Computed values

| formula | symmetry | theory | density of states within about 0.4 eV of the Fermi level [states/eV per atom] |
|---|---|---|---|
| IrPt7 | Fm-3m | OFR2 | 1.503 |